Calculated properties

triclinic CdAl2SeTe3 [No. 1] by HSE06 => computed direct gap E_g,dir 2.522 eV
beta-gallium sesquioxide, +3% isotropic strain within the (010) plane by vdW-DF-cx => computed direct gap E_g,dir 1.697 eV; vs expt.: unstrained Ga2O3 (β, C2/m): smallest direct gap 4.9 eV (ARPES)